At the r2SCAN level, Pd4 Pt1 Se8 (R-3m) shows a density of states within about 0.4 eV of the Fermi energy of 0.383 states/eV per atom.
At the MVS level, a (0001) thin film of Co2Se3 (cobalt(III) selenide) (about 10 Å thick) (remark: doubtful: the cells may differ in a second way, such as a distortion that only some of them made, so their differences needn't come from the stated change) shows a density of states within about 0.2 eV of the Fermi energy of 0.690 states/eV per atom.